Simulation summary

With RPBE, we obtain for Ti solute at the Σ9 (114)[1$\bar{1}$0] STGB in bcc W (segregant areal density 1.17 nm^-2) (remark: the same calculation in r2SCAN missed its lab check) an E$_{seg}$ at the most stable site (reference: most stable site in bulk W, negative = bound) of -0.44 eV.